Computed values

Compound  Symmetry  System  Method  Remark  Conduction-band effective mass [m₀]
C4H7BrINTe2  Cc  +2% uniaxial strain along [001], other dimensions held  r2SCAN+SOC  doubtful: a control may not isolate what it is meant to, or may not be quite as described  4.20
C5H8NO3PS  P21/c  -  rVV10  doubtful  7.69